Computed values

Calculations on the reaction [C4H9S]* + ZrCl4 → Cl* + [C4H9S]ZrCl3* at a full inhibitor layer of butanethiol (bound by BuSH → C4H9S* + ½ H2; 6.1 per nm²), less one molecule per cell, on clean W(110) (in-plane cell area 1.48 nm², pressure of the gas 10 Pa) with transition-state theory on optB88-vdW//r²SCAN+rVV10 (remark: not checked against measurements; from a constrained structure, not a true saddle; the reference layer relaxed to a lower form; the top may be a constrained point on the way into the layer; with estimated vibrations) yield a log10 of the net rate per site in s⁻¹, ignoring competing reactions (150 °C) of -5.7, a log10 of the net rate per site in s⁻¹, ignoring competing reactions (250 °C) of -4.7 and a log10 of the net rate per site in s⁻¹, ignoring competing reactions (350 °C) of -4.3. Calculations on the reaction [C6H5N]H* + LaCp3 → [C6H5N]La(C5H5)2* + CpH (LaCp3 = tris(cyclopentadienyl)lanthanum) at a full inhibitor layer of aniline (bound by aniline → C6H6N* + ½ H2; 4.5 per nm²), less one molecule per cell, on bare TiN(100) (1.78 nm² cell) with r²SCAN+rVV10 (remark: not checked against measurements; from a constrained structure, not a true saddle) yield a transition-state energy (relative to the separated reactants) of 2.06 eV and an activation barrier (from the adsorbed state) of 3.02 eV. With r²SCAN+rVV10, we obtain for the reaction CCTBA → Co2(CO)5(C6H10)* + CO (CCTBA = dicobalt hexacarbonyl tert-butylacetylene) at a full inhibitor layer of (dimethylamino)trimethylsilane (bound by SiMe3(NMe2) + H* → SiC3H9* + C2H7N; 0.7 per nm²) on methyl-terminated amorphous SiO2 with residual OH (2.8 Si-CH3 and 1.4 OH per nm²), a model of SiOCH (cell footprint 1.45 nm²) (remark: one patch of a glass that a learned potential made; the slab may have a lower form) a Bader charge of the reacting O atom at the transition state of -1.65 e, a Bader charge of the reacting Co atom at the transition state of 0.77 e and a Bader charge of the reacting C atom at the transition state of 1.15 e. Calculations on the reaction [C5HF6O2]* + HfCl4 → Cl* + [C5HF6O2]HfCl3* at a full inhibitor layer of hexafluoroacetylacetone (enol) (bound by Hhfac → C5HO2F6* + ½ H2; 2.7 per nm²) on clean Cu(111) (in-plane cell area 1.48 nm², pressure of the gas 10 Pa) with transition-state theory on optB88-vdW//r²SCAN+rVV10 (remark: not checked against measurements; a higher saddle may lie on the way; a product has no bond to the surface, and might desorb; from a constrained structure, not a true saddle; the top may be a constrained point on the way into the layer; with estimated vibrations) yield a log10 of the reverse rate constant in s⁻¹ (250 °C) of -2.8. Calculations on trimethylindium adsorbed on a full inhibitor layer of (dimethylamino)trimethylsilane (bound by SiMe3(NMe2) + H* → SiC3H9* + C2H7N; 2.5 per nm²) on amorphous HfO2 with 6.7×10¹⁴ OH/cm² (in-plane cell area 1.19 nm², pressure of the gas 10 Pa) with transition-state theory on ωB97M-V//r²SCAN+rVV10 (remark: not checked against measurements; one patch of a glass that a learned potential made; with estimated vibrations) yield a log10 of the equilibrium fractional coverage by the intact molecule, ignoring reactions (250 °C) of -8.3. Calculations on RuO4 adsorbed on a full inhibitor layer of 1-octanethiol (bound by OctSH → C8H17S* + ½ H2; 5.7 per nm²) on clean Ru(0001) (in-plane cell area 1.57 nm², pressure of the gas 10 Pa) with transition-state theory on r²SCAN+rVV10 (remark: not checked against measurements; it binds more strongly between the inhibitors; the adsorbed precursor is ionized, so this holds only at about one per cell; with estimated vibrations) yield a log10 of the equilibrium fractional coverage by the intact molecule, ignoring reactions (250 °C) of -4.7.